DFT results

HSE06+D3(BJ) gives gallium(I) chloride (Cmcm, orthorhombic) (+1.6% uniaxial strain along [001]) (remark: doubtful: it relaxed to a cell whose proportions differ from the given one's by over 8%) a theoretical band gap E$_{g}$ of 1.2 eV.

PET-OMAD-S (machine-learned potential) gives Ti3InZn2 (P4/mmm) a ΔH$_{f}$ of -0.2 eV per atom.